First-principles data

I-doped 2H-MoTe2 (P63/mmc) with 2.08% of Te sites substituted (5.4×10²⁰ cm⁻³), bulk layered crystal, periodic array of neutral dopants, at the undoped r2SCAN+rVV10 lattice, no spin-orbit coupling by TASK on r²SCAN+rVV10 geometries (remark: the same calculation in HSE06 missed its lab check; the sampled k-points may miss some valleys) => optical gap widening in a charged cell of the undoped host with as many extra electrons and a uniform positive background 0.068 eV, optical mass of the pristine host at the same free-electron density with compensating jellium 0.715 m_e, unscreened Drude plasma energy with the dopants replaced by jellium at the same free-electron density 1.02 eV
heavily doped ZnSe (F-43m) with 3.12% substitution of Se by Br ([Br] = 6.9×10²⁰ cm⁻³), periodic array of neutral dopants, at the undoped r2SCAN lattice, no spin-orbit coupling by TASK on r²SCAN geometries (remark: the same calculation in HSE06 missed its lab check; the sampled k-points may miss some valleys) => optical gap widening in a charged cell of the undoped host with as many extra electrons and a uniform positive background 1.122 eV, optical mass of the pristine host at the same free-electron density with compensating jellium 0.409 m_e, unscreened Drude plasma energy with the dopants replaced by jellium at the same free-electron density 1.52 eV
heavily doped InSb (F-43m) with 3.12% substitution of Sb by Ge ([Ge] = 4.5×10²⁰ cm⁻³), periodic array of neutral dopants, at the undoped r2SCAN+rVV10 lattice, no spin-orbit coupling by LAK on r²SCAN geometries (remark: the same calculation in HSE06 missed its lab check) => optical bandgap increase with EF lowered rigidly in the undoped host bands to give the same hole count 0.399 eV, hole optical mass from rigid-band filling of the pure host to the same carrier concentration 0.380 m_e, unscreened plasma frequency ħω_p (rigid-band model of the undoped host, same hole density) 1.28 eV
InSb (F-43m) with Ge on 6.25% of the Sb sites (9.0×10²⁰ cm⁻³), periodic array of neutral dopants, at the undoped r2SCAN+rVV10 lattice, no spin-orbit coupling by r²SCAN (remark: the same calculation in HSE06 missed its lab check) => blue shift of the absorption edge 0.546 eV, m*_opt (holes) 0.397 m_e, Drude plasma frequency 1.77 eV